## gas-phase reaction Si(CH3)3(NHSi(CH3)3) + Si(NH2)4 → Si(CH3)3(NHSi(NH2)3) + Si(CH3)3(NH2), second reactant: a molecular model of an amino group; surface modeled: silicon nitride
transition-state theory with Eckart tunneling on PW6B95-D3(BJ)//ωB97X-D3(BJ) results
remark: not checked against measurements
log10 k_HPL at 100 °C (k in cm³/molecule/s): -38.9
log10 k_HPL at 200 °C (k in cm³/molecule/s): -34.2
log10 k_HPL at 300 °C (k in cm³/molecule/s): -31.1
log10 k_HPL at 400 °C (k in cm³/molecule/s): -28.9

## polar o-phase (Pca21) HfO2 (001) film with 6 layers of metal ions and vacuum on both sides, polar axis c, with 3 H2O taken up on each face and 1 × (H⁺ taken off on the positive face and H⁺ added on the negative face) per 26 Å² cell
PBEsol on r2SCAN+rVV10 geometries results
remark: not checked against measurements; some molecules are loosely bound and turn easily; sensitive to the arrangement of H
vacuum-level shift on going from the negatively to the positively polarised face: 1.07 eV

## the gas-phase reaction WF5 + SiH4 → WHF4 + SiH3F
CCSD(T)//PBE0-D3(BJ) results
remark: not checked against measurements
one-step enthalpic barrier at 298 K, measured from the isolated reactants: 34.4 kJ mol⁻¹

## aqueous Ge-Si scission with F⁻ as the etching species (GeH(SiH3)2-SiH3 cluster for SiGe), 3 further explicit waters, etchant at 1 mol/L, an alternative to the lowest path found, direct path with no adduct
LC-ωPBE-D3(BJ)/SMD//B3LYP-D4 results
remark: this method missed its lab check; rough, as a constrained structure stands in for a saddle; ωB97M-V's barriers for Ge and SiGe are far above those from measured etch rates
effective activation Gibbs energy at 25 °C (maximum rise above the lowest preceding minimum, reactants included): 196.7 kJ mol⁻¹

## electron-impact ion-pair formation from gas-phase CHClI2 giving CHClI⁺ and I⁻
r2SCAN-D4//ωB97X-D3(BJ) results
remark: not checked against measurements
thermochemical threshold at 0 K: 6.73 eV

## CHC* → C2* + H* on Pt(111)
optB88-vdW//rev-vdW-DF2 results
remark: the same calculation in rev-vdW-DF2 missed its lab check
activation barrier relative to the adsorbed reactant: 1.62 eV

## Sc,Ta-codoped polar orthorhombic HfO2 (Pca2₁) with 12.5% Sc and 12.5% Ta on the cation sites, stress-free, one quasi-random Hf24Sc4Ta4O64 cell, uniform polarization reversal with oxygen crossing the cation planes, through Pbcm
GGA-PBEsol results
remark: the same calculation in r2SCAN+rVV10 missed its lab check; real films switch at far lower fields
intrinsic coercive field for forward switching, from the steepest slope of the energy path: 19.2 MV/cm
theoretical intrinsic coercivity from the steepest slope of the polarization-reversal path, backward: 18.1 MV/cm

## individual Cu ad-atom on Cu(111) whose topmost layer has one in four atoms replaced by Sb
RPBE results
remark: not checked against measurements; the added element's arrangement is assumed
surface migration energy by the hopping mechanism, easiest direction: 0.222 eV
adatom–surface atom exchange barrier, Eex: 0.564 eV

## CpH(ads) → Cp(ads) + H(ads) on W(110)
RPBE//rev-vdW-DF2 results
remark: not checked against measurements
reaction energy relative to isolated adsorbed species, without coadsorbate interactions: -0.56 eV

## Cu/Ru(2 ML)/Ir(111) (single adatom, pseudomorphic film)
r2SCAN+rVV10 results
remark: the program warned about an electronic state; the added element's arrangement is assumed
nearest-neighbour distance to Ru at the preferred adsorption site: 2.49 angstrom
perpendicular height over the clean surface's highest atom, in the most favorable site: 1.89 angstrom
net Bader charge at the lowest-energy adsorption site: 0.05 e
adatom local spin magnetic moment, magnitude, by Hirshfeld analysis at the energetically most favorable site: 0.00 Bohr magnetons

## the reaction MoO(CH3)Cl2* → MoO(CH3)Cl* + Cl* on Mo(110)
rev-vdW-DF2 results
stretched Mo-Cl bond length in the TS geometry (bond breaking): 3.40 angstrom
TS imaginary mode frequency with a frozen slab (absolute value): 63 cm⁻¹
Bader charge on the adsorbate in the transition state (net): -1.65 e
ZPE correction to the forward barrier: -0.02 eV

## Pca2₁ Hf0.5Zr0.5O2 with 6.25% Y on cation sites, compensated by vacancies on 1.56% of O sites, (001) film at +3% biaxial strain, one quasi-random Hf15Zr15Y2O63 cell, single domain, axis 1 the long one and 3 along the polarization as counted from fluorite
DFT-LDA results
remark: not checked against measurements
C44: 79 GPa
C55: 62 GPa
C66: 92 GPa

## bare (0001)-oriented ruthenium surface, surface Ru atom (bonded to 9 Ru, and to Cl and Nb of the adsorbate; 0.1 Å above the adsorbate-free surface's top heavy atom; one of 2 alike) beside intact adsorbed NbCl5, coverage 0.99 per nm²
PBEsol ΔSCF on r2SCAN+rVV10 geometries results
remark: its lab check passed, but had no case like this
BE(Ru 3d5/2) relative to the Fermi edge with single-line experimental calibration: 279.79 eV
binding energy offset of the ruthenium 3d5/2 photoemission peak from the substrate's own peak: -0.20 eV

## wurtzite GaN (P63mc), interstitial Rh, net spin 1 μB at charge +2 and 2 μB at charge +1
HSE06 + one-dimensional multiphonon theory results
remark: from an extrapolated curve; such values missed their lab check badly, and real capture can be far faster
direct multiphonon hole capture cross-section at 300 K, charge state +1: 3.8e-19 cm²
direct multiphonon hole capture cross-section at 150 K, charge state +1: 3e-20 cm²
direct multiphonon hole capture cross-section at 450 K, charge state +1: 1.8e-18 cm²
Cp (300 K, direct multiphonon capture, defect charge q = +1 before capture): 3.8e-12 cm³/s
activation energy of the hole capture cross section near 300 K for charge state +1: 0.10 eV

## alpha-aluminum oxide (#167), complex of a vacant aluminum site and hydrogen at an interstitial site (Va_Al–H_i), charge -2
r²SCAN results
net Bader charge of one oxygen atom located 1.4 Å from the centre of the defect: -1.57 e
average net Bader charge of 2 oxygen atoms at a distance of 2.0 Å from the defect centre: -1.64 e
average net Bader charge of 2 oxygen atoms at a distance of 2.3 Å from the defect centre: -1.65 e
net Bader charge of one aluminum atom located 2.5 Å from the centre of the defect: 2.51 e
net Bader charge of one oxygen atom located 2.6 Å from the centre of the defect: -1.64 e
net Bader charge of one aluminum atom located 2.7 Å from the centre of the defect: 2.51 e

## aqueous deprotonation step [Co(C2H5O7P2)(H2O)4]⁻ → [Co(C2H4O7P2)(H2O)4]²⁻ + H⁺, ligand, in any protonation state: 1-hydroxyethane-1,1-diphosphonate
r2SCAN-D4/SMD//B3LYP-D4 with no outer waters and a literature proton hydration energy results
remark: the same calculation in ωB97M-V/SMD missed its lab check; the method's mean absolute error on like measurements is 4.0 log units
negative base-10 logarithm of the acid dissociation constant at 25 °C: 10.2